First-principles data

When triclinic GeBrCl (space group #2) is calculated with r²SCAN+rVV10, the electron effective mass at 17° from [11̄0] is 0.37 m₀, the electron effective mass at 13° from [110] is 2.0 m₀ and the electron effective mass along a direction 11° from [001] is 3.9 m₀.

When orthorhombic Cs₂Ag₂HfTe₄ (space group #21) is calculated with r²SCAN with spin–orbit coupling, the spin-orbit-induced spin splitting in the valence band is 11 meV, the linear spin-splitting coefficient for holes is 0.17 eV Å, the conduction-band spin splitting Δ_c is 0.00 meV and the coefficient α of the linear-in-k spin splitting in the conduction band is 0.19 eV Å.

We ran r²SCAN on francisite-type YCu₃O₂(SeO₃)₂Cl and found that its volume per atom is 13.9 Å^3/atom.

We ran HSE06 on C10H24Cl3CuN (space group P-1) and found that its theoretical bandgap is 2.80 eV.

We ran r²SCAN on tetragonal Zr₃Ni₂ (space group #127) and found that its N(E_F) is 0.96 per eV per atom.

We ran r²SCAN on orthorhombic RuAl₂ (space group #70) and found that its second-order elastic constant C11 is 371 GPa, its second-order elastic constant C12 is 76.7 GPa, its second-order elastic constant C13 is 108 GPa, its second-order elastic constant C22 is 346 GPa, its second-order elastic constant C23 is 87.0 GPa and its second-order elastic constant C33 is 402 GPa.

When tetragonal Nb₈Pd (space group #139) is calculated with r²SCAN, the number of electrons in occupied 4d states per Nb atom is 4.2, the DOS-weighted average of E − E_F over occupied Nb 4d states is -1.82 eV, the number of electrons in occupied 4d states per Pd atom is 9.1 and the DOS-weighted average of E − E_F over occupied Pd 4d states is -3.99 eV.

When chalcopyrite CuGaTe2 (space group I-42d) is calculated with HSE06, the theoretical bandgap is 1.39 eV. In experiments on it, the band gap is 1.23 eV (chalcopyrite).

We ran r²SCAN on Ba4Ge5Si2 (space group P2/m) and found that its shear modulus is 30.0 GPa, its E-modulus is 73.4 GPa, its Poisson's ratio is 0.22, its volumetric mass density is 5.17 g cm⁻³, its hydrostatic bulk modulus is 43.5 GPa and its elastic anisotropy index Aᵁ is 0.14.

When monoclinic VRh₄Pt₂ (space group #12) is calculated with r²SCAN, the imaginary part of the dielectric constant due to interband transitions at 3 eV is 17 and the imaginary part of the dielectric constant due to interband transitions at 5 eV is 4.9.

When monoclinic HfZr₂Ni₃PdAs₄ (space group #6) is calculated with r²SCAN, the worst-axis resistivity scaling figure of merit ρ_0 × λ is 154 ×10⁻¹⁶ Ω m².

We ran r²SCAN+rVV10 on Cs3YSb2 (space group Ibam) and found that its avg. Bader vol. (Cs) is 44.4 Å³, its avg. Bader vol. (Y) is 19.8 Å³ and its avg. Bader vol. (Sb) is 65.8 Å³.

When KAuCl4 (space group P21/c) is calculated with r²SCAN+rVV10, the electric field gradient V_zz at K is -0.79 ×10²¹ V/m², the K-site field-gradient asymmetry parameter is 0.31 and the unsigned quadrupole coupling constant (QCC) of K is 1.14 MHz.

We ran r²SCAN on YRhIr2B2 (space group Cmmm) and found that its second-order elastic constant C11 is 470 GPa, its second-order elastic constant C12 is 123 GPa, its second-order elastic constant C13 is 196 GPa, its second-order elastic constant C22 is 440 GPa, its second-order elastic constant C23 is 189 GPa and its second-order elastic constant C33 is 325 GPa.

We ran r²SCAN on monoclinic PuNi₄ (space group #12) and found that its net spin moment is 0.73 μ_B/atom.

When RbGeBr2F (space group P21/m) is calculated with r²SCAN+rVV10, the electron effective mass for density of states calculations is 0.83 m₀, the N_c at 300 K is 1.9e+19 cm⁻³, the energy offset of the second conduction band from the first is 0.55 eV, the hole effective mass is 2.6 m₀, the density of states effective mass of holes is 6.7 m₀ and the VB effective density of states at 300 K is 4.3e+20 cm⁻³.